Calculated properties

* FrYZnSe3 [Cmcm]: r²SCAN+rVV10 principal EFG component V_zz at the Fr site 14.9 ×10²¹ V/m², asymmetry parameter of the electric field gradient at Fr 0.52, principal EFG component V_zz at the Y site 3.00 ×10²¹ V/m², asymmetry parameter of the electric field gradient at Y 0.24, principal EFG component V_zz at the Zn site -3.84 ×10²¹ V/m², asymmetry parameter of the electric field gradient at Zn 0.17